Q: What does rigid-ion Morse (force field) give for triclinic CaGe2O5 ((100) plane strained biaxially by +2%) (remark: doubtful)?
A: The strain energy is 8.384 meV per atom and the average in-plane stress (tensile positive) is 5.528 GPa.

Q: What does r2SCAN+SOC give for Ag3AuSe2 (silver gold selenide) (R32, rhombohedral) (+2% [11-20] uniaxial strain, lateral dimensions fixed)?
A: The strain energy is 1.785 meV per atom and the σ_uniaxial (tensile > 0) is 1.273 GPa.

Task: estimate the MACE-MPA-0 (machine-learned potential) result for Li2Mg2TlGaO6 (C2, monoclinic) (ε_biax = +1.5% in the (001) plane, all other strains zero).
Answer: strain energy 3.786 meV per atom and average in-plane stress (tensile positive) 3.776 GPa

Task: estimate the PET-OMat-S (machine-learned potential) result for zinc-blende BeS (F-43m) (-1% uniaxial strain along [001]).
Answer: strain energy 0.528 meV per atom and σ_uniaxial (tensile > 0) -1.177 GPa

Q: What does GGA-PBEsol give for ScAl3N4 (scandium aluminum nitride) (R3m, rhombohedral) ((0001) plane strained biaxially by +0.75%)?
A: The strain energy is 1.583 meV per atom and the average in-plane stress (tensile positive) is 2.936 GPa.

Task: estimate the r2SCAN+rVV10 result for Sn2As2Te5 (P-3m1) (+1% biaxial strain in the (0001) plane).
Answer: strain energy 1.481 meV per atom and average in-plane stress (tensile positive) 0.791 GPa

Q: What does PET-OMat-S (machine-learned potential) give for ScAu4 (I4/m) (+0.8% uniaxial strain along [110])?
A: The strain energy is 0.360 meV per atom and the σ_uniaxial (tensile > 0) is 0.778 GPa.

Task: estimate the GGA-PBEsol result for zinc-blende ZnS ((111) plane strained biaxially by -2%).
Answer: strain energy 8.391 meV per atom and average in-plane stress (tensile positive) -3.372 GPa

Task: estimate the PET-OMAD-S (machine-learned potential) result for cubic AlSb ([110]–[001] shear strain: +1.5%).
Answer: strain energy 0.772 meV per atom and shear stress τ 0.571 GPa

Q: What does PET-MAD-S 1.6+D3(BJ) (machine-learned potential) give for GaAlAsSb (Pmc2_1, orthorhombic) (ε_biax = +1% in the (100) plane, all other strains zero)?
A: The strain energy is 2.374 meV per atom and the average in-plane stress (tensile positive) is 1.448 GPa.

Task: estimate the GGA-PBEsol result for TiSi2-type RuAl2 (ε_biax = -3% in the (001) plane, all other strains zero).
Answer: strain energy 36.12 meV per atom and average in-plane stress (tensile positive) -15.20 GPa

Q: What does r2SCAN+D3(BJ) give for Sn2O3 (tin oxide) (P2_1/c, monoclinic) ((001) plane strained biaxially by -2.25%)?
A: The strain energy is 10.06 meV per atom and the average in-plane stress (tensile positive) is -5.261 GPa.

Task: estimate the PBEsol+D3(BJ) result for RbNaS (rubidium sodium sulfide) (P4/nmm, tetragonal) (+1% [001] uniaxial strain, lateral dimensions fixed).
Answer: strain energy 0.169 meV per atom and σ_uniaxial (tensile > 0) 0.450 GPa

Q: What does MACE-MPA-0 (machine-learned potential) give for B3As2Sb (Imm2) (+3% uniaxial strain along [010], other dimensions held)?
A: The strain energy is 9.986 meV per atom and the σ_uniaxial (tensile > 0) is 6.702 GPa.

Task: estimate the GGA-PBEsol result for NaGaAs (C2/m) (-2% biaxial strain in the (001) plane).
Answer: strain energy 4.285 meV per atom and average in-plane stress (tensile positive) -1.540 GPa

Task: estimate the GGA-PBEsol result for GaAlNP (P3m1) (-1.5% uniaxial strain along [11-20]).
Answer: strain energy 1.384 meV per atom and σ_uniaxial (tensile > 0) -2.185 GPa

Task: estimate the rigid-ion Morse (force field) result for rutile SnO2 (P4_2/mnm, tetragonal) ((110) plane strained biaxially by -2%).
Answer: strain energy 16.33 meV per atom and average in-plane stress (tensile positive) -11.40 GPa

Q: What does GFN1-xTB (tight binding) give for Sn2Si3Ge3 (Pm, monoclinic) (-1% axial strain in the [001] direction)?
A: The strain energy is 0.698 meV per atom and the σ_uniaxial (tensile > 0) is -0.862 GPa.

Q: What does GGA-PBEsol give for InAl2P2As (I-4m2, tetragonal) ((110) plane strained biaxially by -3%)?
A: The strain energy is 14.70 meV per atom and the average in-plane stress (tensile positive) is -3.520 GPa.

Q: What does CHGNet 0.3.0 (machine-learned potential) give for VPt3 intermetallic (Pm-3m, cubic) (-1.5% axial strain in the [001] direction)?
A: The strain energy is 0.813 meV per atom and the σ_uniaxial (tensile > 0) is -1.137 GPa.

Q: What does rVV10 give for O1-NiO2 (P-3m1) (+1.2% shear strain between [1-100] and [0001]) (remark: doubtful: it relaxed to a cell whose proportions differ from the given one's by over 8%)?
A: The strain energy is 0.052 meV per atom and the shear stress τ is 0.136 GPa.

Task: estimate the PET-OMat-S+D3(BJ) (machine-learned potential) result for Cs2MoOF5 (I4mm, tetragonal) ((001) plane strained biaxially by -1.2%).
Answer: strain energy 0.388 meV per atom and average in-plane stress (tensile positive) -0.241 GPa

Q: What does TPSS give for post-perovskite MgGeO3 (Cmcm, orthorhombic) ((100) plane strained biaxially by +0.5%)?
A: The strain energy is 0.493 meV per atom and the average in-plane stress (tensile positive) is 2.156 GPa.

Task: estimate the MACE-MPA-0 (machine-learned potential) result for VAu4 intermetallic (I4/mmm, tetragonal) ((001) plane strained biaxially by +3%).
Answer: strain energy 8.470 meV per atom and average in-plane stress (tensile positive) 2.325 GPa